Simulation summary

## HfTa2C2(1 0 0) slab (space group Fddd, no. 70)
r2SCAN meta-GGA results
surface energy: 2.14 J/m^2

## 1T-MoS2 (space group P-3m1), (0001) surface
r2SCAN+rVV10 results
surface energy: 0.22 J/m^2

## In2SnO5 (space group Pnma), (011) surface
r2SCAN meta-GGA results
surface energy: 1.19 J/m^2

## Zr3Pt2CuIn2Sb(4 0 -1) slab (space group Cm, no. 8)
r2SCAN meta-GGA results
remark: may be polar
surface energy: 1.60 J/m^2

## PbLa7GaAl7O24(1 0 -1) slab (space group P1, no. 1)
r2SCAN meta-GGA results
remark: may be polar
surface energy: 1.45 J/m^2

## silver selenogallate(0 0 1) slab (space group P-4m2, no. 115)
r2SCAN+rVV10 results
remark: may be polar
surface energy: 1.14 J/m^2

## Na23AuSi12O36 (space group P1), (2-10) surface
r2SCAN meta-GGA results
surface energy: 0.44 J/m^2

## YRh3O6(1 0 1) slab (space group P212121, no. 19)
r2SCAN meta-GGA results
remark: may be polar
surface energy: 1.92 J/m^2

## TbIr2P (space group Pnma), (201) surface
r2SCAN meta-GGA results
surface energy: 1.50 J/m^2

## LiCa6LaTi8O24(1 0 -1) slab (space group Pm, no. 6)
r2SCAN meta-GGA results
surface energy: 1.16 J/m^2

## In2BiTe(01-12) slab (space group R-3m, no. 166)
r2SCAN+rVV10 results
surface energy: 0.61 J/m^2

## dicalcium diarsenate(1 0 1) slab (space group P-1, no. 2)
r2SCAN meta-GGA results
surface energy: 0.65 J/m^2

## Rb2Ta2WTeO12 (space group C2/m), (011) surface
r2SCAN meta-GGA results
remark: may be polar
surface energy: 1.12 J/m^2

## AlSF(10-11) slab (space group P-6m2, no. 187)
r2SCAN meta-GGA results
remark: may be polar
surface energy: 0.18 J/m^2

## ScTiRh2SbTe(2 1 0) slab (space group P-4m2, no. 115)
r2SCAN meta-GGA results
remark: may be polar
surface energy: 1.49 J/m^2

## Ba2Pd3PtTl2In2 (space group Pm), (101) surface
r2SCAN meta-GGA results
surface energy: 0.72 J/m^2

## Cd3ZnTe4(0 0 1) slab (space group I-42m, no. 121)
r2SCAN+rVV10 results
surface energy: 0.48 J/m^2

## ScMo3 (space group P3m1), (11-21) surface
r2SCAN meta-GGA results
surface energy: 2.46 J/m^2

## Mo2Be3Si(1 1 1) slab (space group P4332, no. 212)
r2SCAN meta-GGA results
surface energy: 2.44 J/m^2

## MnSn5O12(1 1 0) slab (space group Pmmm, no. 47)
r2SCAN+rVV10 results
remark: may be polar
surface energy: 1.73 J/m^2

## Ca3Hf5Zr2N10(0001) slab (space group R-3m, no. 166)
r2SCAN meta-GGA results
surface energy: 1.86 J/m^2

## Pd3AuBi2Sb6 (space group R-3), (3-2-12) surface
r2SCAN meta-GGA results
surface energy: 0.70 J/m^2

## TiTaIr2(2 1 2) slab (space group P4/mmm, no. 123)
r2SCAN meta-GGA results
surface energy: 2.39 J/m^2

## Pd8Zn3Al4Ge(2 2 1) slab (space group Pm-3m, no. 221)
r2SCAN meta-GGA results
surface energy: 1.38 J/m^2